Computed values

| formula | symmetry | system | method | result |
|---|---|---|---|---|
| AlBNAs | P-6m2, hexagonal | - | PET-MAD-S 1.6+D3(BJ) (machine-learned potential) | lowest q = 0 optical phonon frequency ν_opt (minus sign if imaginary) 35.48 cm-1 |
| K5LiSe3 | P-62m | - | DFT-PBEsol | lowest q = 0 optical phonon frequency ν_opt (minus sign if imaginary) 32.57 cm-1 |
| Sn4C3Ge | P-43m, cubic | - | SevenNet-0 (machine-learned potential) | lowest q = 0 optical phonon frequency ν_opt (minus sign if imaginary) 84.59 cm-1 |
| SnGeO4 | Cmmm, orthorhombic | +3% uniaxial strain parallel to [100] | DFT-PBEsol | lowest q = 0 optical phonon frequency ν_opt (minus sign if imaginary) 129.3 cm-1 |
| YSc2Ga2N5 | Immm | - | SevenNet-0 (machine-learned potential) | lowest q = 0 optical phonon frequency ν_opt (minus sign if imaginary) -201.3 cm-1 |
| GeSi3 | Pmn21, orthorhombic | biaxial ε∥ = +3%, (010) plane | Tersoff (force field) | lowest q = 0 optical phonon frequency ν_opt (minus sign if imaginary) 132.6 cm-1 |
| AlInZn2O5 | P63/mmc, hexagonal | biaxial ε∥ = -1%, (0001) plane | DFT-r2SCAN | lowest q = 0 optical phonon frequency ν_opt (minus sign if imaginary) 30.47 cm-1; direction-averaged optical dielectric constant 3.784; static refractive index n(0) averaged over directions 1.945; Δn (ne − no) -0.019 |
| MgZnTe2 | R3m | - | PET-MAD-S 1.6 (machine-learned potential) | lowest q = 0 optical phonon frequency ν_opt (minus sign if imaginary) 43.28 cm-1 |
| SnGeSi2O8 | P2/m, monoclinic | - | rigid-ion Morse (force field) | lowest q = 0 optical phonon frequency ν_opt (minus sign if imaginary) -89.16 cm-1 |
| Lu2CaS4 | Fd-3m | - | DFT-PBE | lowest q = 0 optical phonon frequency ν_opt (minus sign if imaginary) 51.19 cm-1; direction-averaged optical dielectric constant 4.987; static refractive index n(0) averaged over directions 2.233; Δn (ne − no) 0.000 |
| ZnCl2 | - | 2D form | revPBE+D3(BJ) | lowest q = 0 optical phonon frequency ν_opt (minus sign if imaginary) 119.0 cm-1 |
| Co4WTi | F-43m, cubic | - | PET-OMat-S (machine-learned potential) | lowest q = 0 optical phonon frequency ν_opt (minus sign if imaginary) -81.34 cm-1 |
| In2AlP2As | P3m1 | - | DFT-PBE | lowest q = 0 optical phonon frequency ν_opt (minus sign if imaginary) 47.37 cm-1 |
| Sn2NiCu4Ag | Pm, monoclinic | - | MACE-MPA-0 (machine-learned potential) | lowest q = 0 optical phonon frequency ν_opt (minus sign if imaginary) 76.91 cm-1 |
| CsLiNb2Se6 | R32 | - | MACE-MPA-0 (machine-learned potential) | lowest q = 0 optical phonon frequency ν_opt (minus sign if imaginary) -73.33 cm-1 |
| Nb3HfO8 | Pmmm, orthorhombic | - | MACE-MPA-0 (machine-learned potential) | lowest q = 0 optical phonon frequency ν_opt (minus sign if imaginary) 33.68 cm-1 |